* hcp Ag (space group P63/mmc), (11-20) surface, 4.4 Å film: rev-vdW-DF2 work function 4.58 eV; vs lab value: Ag (phase not stated): work function 4.26 eV (relatively uncertain value, photoemission)